Calculated properties

optPBE-vdW predicts that an isolated sheet of Hf<sub>2</sub>Zr<sub>2</sub>TiSe<sub>10</sub> (space group Cm) (1-layer slab) (remark: doubtful: it includes the strain energy of another functional's geometry) has an energy of formation of -1.24 eV/atom.